DFT results

## monoclinic PtPd₂NiSi₄ (Pm)
PET-OMat-S (machine-learned potential) results
formation energy: -0.54 eV/atom

## Mg2CdCuZn4O8 (Pm)
SevenNet-0 (machine-learned potential) results
formation energy: -1.56 eV/atom

## monoclinic Mg₂Zn₃Cd₃O₈ (Pm)
RPBE results
remark: doubtful: it includes the strain energy of another functional's geometry
formation energy: -1.41 eV/atom

## monoclinic TiGeSi (P2₁/c)
PET-MAD-S 1.6 (machine-learned potential) results
formation energy: -0.45 eV/atom

## La2Zn6PbSi3 (P-6m2)
DFT-r2SCAN results
formation energy: -0.11 eV/atom

## rhombohedral CdHgPCl (R3m)
PET-MAD-S 1.6+D3(BJ) (machine-learned potential) results
formation energy: -0.38 eV/atom

## In3AlP3Sb (Aem2)
LAK results
remark: doubtful: it includes the strain energy of another functional's geometry
formation energy: -0.42 eV/atom

## rhombohedral CdSiSeTe₂ (R3m)
DFT (LDA) results
formation energy: -0.10 eV/atom

## orthorhombic Fe₃CoPtNi (Amm2)
DFT-PBE results
formation energy: -0.08 eV/atom

## monoclinic lutetium tantalate (LuTaO₄) (P2/c)
DFT-PBE results
formation energy: -3.30 eV/atom

## monoclinic Pb₂Mg₄I₁₁Br (Pm)
TPSS results
remark: doubtful: it includes the strain energy of another functional's geometry
formation energy: -1.05 eV/atom

## CrGe2Se3 (Immm)
DFT (LDA) results
formation energy: -0.18 eV/atom